r2SCAN+rVV10 run on clean (100)-oriented MgO surface, C atom (in a molecule with no bond to the surface; bonded to 3 H and Si; one of 6 alike) of intact adsorbed SiMe3(NHSiMe3), θ = 0.71 nm⁻² finished: smallest bonded C–H distance = 1.09 Å, C-H bond length (max) = 1.10 Å, C-Si bond distance = 1.87 Å, height z (z = 0 at the top heavy atom of the adsorbate-free surface) = 3.1 Å
r2SCAN+rVV10 run on bare Si0.5Ge0.5(100), with buckled dimers (p(2×2)), C atom (in CH3; bonded to 3 H, and to Si of the surface) of reacted Pt(MeCp)Me3 (split into C8H13Pt (on Ge and Si) and CH3 (on Si)), coverage 0.82 per nm² (remark: one random arrangement of the alloy; other products may be lower) finished: smallest bonded C–H distance = 1.09 Å, C-H bond length (max) = 1.10 Å, length of the C-Si bond to the substrate = 1.90 Å, height z (z = 0 at the top heavy atom of the adsorbate-free surface) = 1.3 Å
r2SCAN+rVV10 run on hydroxylated anatase TiO2(001), with 4.7 terminal OH per nm², C atom (in C4H13N2OTi; bonded to 3 H and N; one of 4 alike) of the adsorbed product of the step O-Ti(NMe2)3* + OH → O-Ti(NMe2)2(OH)* + NMe2 (earlier: Ti(NMe2)4 binds at O-H and loses NMe2 as HNMe2), coverage 0.78 per nm² (remark: the real surface's full reconstruction is left out; the product may have lower forms) finished: smallest bonded C–H distance = 1.09 Å, C-H bond length (max) = 1.10 Å, C-N bond distance = 1.45 Å, height z (z = 0 at the top heavy atom of the adsorbate-free surface) = 2.1 Å
r2SCAN+rVV10 run on pristine cobalt (0001) substrate, C atom (in C2H5; bonded to 2 H and C, and to 3 Co of the surface) of the adsorbed product of the step ZnEt2 → ZnEt* + Et*, θ = 1.19 nm⁻² (remark: the product may have lower forms) finished: smallest bonded C–H distance = 1.11 Å, C-H bond length (max) = 1.12 Å, length of the C–C bond = 1.53 Å, distance from C to the nearest surface Co atom = 2.17 Å, d_max(C–Co_surf) = 2.19 Å, height z (z = 0 at the top heavy atom of the adsorbate-free surface) = 1.7 Å
r2SCAN+rVV10 run on bare wurtzite ZnO(10-10), C atom (in C6H18N3Sn; bonded to 3 H and N; one of 6 alike) of the adsorbed product of the step Sn(NMe2)4 → Sn(NMe2)3* + NMe2*, coverage 0.75 per nm² (remark: the product may have lower forms) finished: smallest bonded C–H distance = 1.09 Å, C-H bond length (max) = 1.10 Å, C-N bond distance = 1.44 Å, height z (z = 0 at the top heavy atom of the adsorbate-free surface) = 4.5 Å
r2SCAN+rVV10 run on clean (10-10)-oriented GaN surface, C atom (in C2H5Al; bonded to 3 H and C) of reacted AlEt3 (split into C2H5Al (on Ga and N) and 2 × C2H5 (on Ga)), θ = 1.01 nm⁻² (remark: other products may be lower) finished: smallest bonded C–H distance = 1.09 Å, C-H bond length (max) = 1.10 Å, length of the C–C bond = 1.54 Å, height z (z = 0 at the top heavy atom of the adsorbate-free surface) = 2.8 Å